Formula, Space group, Functional, Remark, Transverse elastic wave velocity in the polycrystal [km/s], Debye temperature (elastic) [K]
Sr4BiSbO, "Cmcm, no. 63", MACE-MPA-0 (machine-learned potential), -, 2.220, 231.9
Mn6SiGeC2, "I-42m, no. 121", MACE-MPA-0 (machine-learned potential), -, 3.127, 471.8
Sc6GeTe3S2, "C2, no. 5", r²SCAN, -, 2.990, 352.0
ordered MgTe0.5S0.5, "Cmmm, no. 65", PBEsol, doubtful: two programs disagree under PBEsol, 1.727, 190.1